compound, system, theory, remark, electronic energy of the reactant complex relative to the separated reactants [kJ/mol], "electronic energy of the transition state relative to the separated reactants (Ge-F forms, Ge-H breaks and H transfer) [kJ/mol]", electronic energy of the product complex relative to the separated reactants [kJ/mol]
aqueous-phase HF attack on a GeH(GeH3)2–H cluster representing germanium with cleavage of the Ge–H bond, "2 more waters included explicitly, 1 mol dm⁻³ etchant, proceeds directly with no adduct", ωB97M-V/SMD//B3LYP-D4, this method missed its lab check, -20.2, 109.2, -13.3